DFT results

With SevenNet-0 (machine-learned potential), we obtain for HfTaNb2C4 [P-6m2] (-2.25% uniaxial strain along [0001], other dimensions held) an elastic strain energy of 14.04 meV per atom and a uniaxial stress (tension positive) of -15.36 GPa.

Calculations on trigonal Al$_{10}$MoW [P312] (+2% biaxial strain in the (0001) plane, other dimensions held) with EAM (force field) yield an elastic strain energy of 5.913 meV per atom and a mean in-plane normal stress in the tension-positive convention of 2.488 GPa.

With rigid-ion Morse (force field), we obtain for rhombohedral Sc$_{2}$O$_{3}$ (scandium oxide) [R-3c] (+2% uniaxial strain along [0001]) an elastic strain energy of 3.236 meV per atom and a uniaxial stress (tension positive) of 4.431 GPa.

Calculations on trigonal Bi$_{6}$Te$_{5}$Se [P3m1] (+1% uniaxial strain along [1-100]) with GFN1-xTB (tight binding) yield an elastic strain energy of 0.329 meV per atom and a uniaxial stress (tension positive) of 0.334 GPa.

With PET-MAD-S 1.6 (machine-learned potential), we obtain for hexagonal Ga$_{2}$InN$_{3}$ [P6$_{3}$mc] (-1% biaxial strain in the (0001) plane) an elastic strain energy of 2.886 meV per atom and a mean in-plane normal stress in the tension-positive convention of -3.660 GPa.

With EAM (force field), we obtain for monoclinic ZrCu [Cm] (+2% biaxial strain in the (010) plane) (remark: doubtful: it relaxed to a cell whose proportions differ from the given one's by over 8%) an elastic strain energy of 6.873 meV per atom and a mean in-plane normal stress in the tension-positive convention of 2.972 GPa.

Calculations on hexagonal Co$_{6}$MoAl [P-6m2] (+1.6% biaxial strain in the (11-20) plane, other dimensions held) with EAM (force field) yield an elastic strain energy of 6.103 meV per atom and a mean in-plane normal stress in the tension-positive convention of 4.824 GPa.

Calculations on orthorhombic SnGe$_{3}$O$_{8}$ [Immm] (-0.8% uniaxial strain along [010]) with PET-OMat-S+D3(BJ) (machine-learned potential) yield an elastic strain energy of 0.733 meV per atom and a uniaxial stress (tension positive) of -2.889 GPa.

Calculations on rhombohedral Sn$_{2}$ZnMgO$_{6}$ [R3] (+2% biaxial strain in the (0001) plane) with PBE+D3 yield an elastic strain energy of 9.377 meV per atom and a mean in-plane normal stress in the tension-positive convention of 6.245 GPa.

Calculations on tetragonal Mo$_{4}$Cr$_{2}$NbHf [P4/mmm] (+2% uniaxial strain along [001], other dimensions held) with PET-OMat-S (machine-learned potential) yield an elastic strain energy of 5.972 meV per atom and a uniaxial stress (tension positive) of 6.006 GPa.

Calculations on pyrargyrite Ag3SbS3 [R3c] (-2.4% biaxial strain in the (0001) plane) with PET-OMat-S+D3(BJ) (machine-learned potential) yield an elastic strain energy of 1.800 meV per atom and a mean in-plane normal stress in the tension-positive convention of -0.634 GPa.

With DFT-PBEsol, we obtain for monoclinic ZnMgO$_{2}$ [Pm] (+1.5% shear strain between [001] and [010]) an elastic strain energy of 0.303 meV per atom and a τ of 0.547 GPa.

Calculations on monoclinic AlGa$_{3}$O$_{6}$ [Cm] (-0.75% uniaxial strain along [001]) with GFN1-xTB (tight binding) yield an elastic strain energy of 0.359 meV per atom and a uniaxial stress (tension positive) of -1.374 GPa.

With EAM (force field), we obtain for Fe3Co10Pt [P3m1] (+2% biaxial strain in the (0001) plane) an elastic strain energy of 7.984 meV per atom and a mean in-plane normal stress in the tension-positive convention of 5.341 GPa.

With PET-OMAD-S+D3(BJ) (machine-learned potential), we obtain for BiSbSe2Te [C2/m] (-3% uniaxial strain along [001]) an elastic strain energy of 3.161 meV per atom and a uniaxial stress (tension positive) of -1.179 GPa.

Calculations on hcp iron [P6$_{3}$/mmc] (+3% uniaxial strain along [11-20], other dimensions held) with EAM (force field) yield an elastic strain energy of 4.165 meV per atom and a uniaxial stress (tension positive) of 3.243 GPa.